LDA gives an ultrathin sheet of ordered W$_{0.5}$Mo$_{0.5}$AsI a ΔE$_f$ of -0.1 eV/atom.
PBEsol gives substitutional Mn on the Cu site (site 2 of 4) in Au$_3$Ag$_2$Cu$_7$ [P-4m2, no. 115] (x_Mn = 14.3%) a unit cell dimension a of 3.804 angstrom, a c-axis length of 11.58 angstrom, an average bond length at the dopant site (12 nearest neighbors) of 2.747 angstrom and a relative variation of the volume per atom of 1.827 %.
revPBE gives the IrCoNiSi$_6$(100) surface [I4mm, no. 107] (5.8 Å slab) a work function φ of 4.6 eV.
vdW-DF-C09 predicts that Hf2Zr3SiCN3 [Imm2] (remark: doubtful: it includes the strain energy of another functional's geometry) has an alloy formation enthalpy from the Immm parent compounds Hf$_2$Zr$_3$C$_2$N$_3$ and Hf$_2$Zr$_3$Si$_2$N$_3$ of 45.71 meV per atom.